Computed values

AlGaInO6Sc (Cm, No. 8) by TPSS (remark: doubtful: it includes the strain energy of another functional's geometry) → ΔE_mix vs. Cm InGaAl2O6 and Cm InGaSc2O6 43.84 meV atom⁻¹